First-principles data

With r2SCAN+rVV10, we obtain for a Zn adatom on bare GaAs(110) a shortest adatom–As bond length at the saddle point of the hop with the lowest activation energy of 2.71 angstrom, a transition-state height above the clean surface's topmost atom, for the lowest-barrier hop of 0.72 angstrom, a q_Bader at the saddle point of the easiest hop of 0.12 e and an adatom spin moment magnitude (Hirshfeld) at the lowest-barrier hopping saddle point of 0.00 μ_B.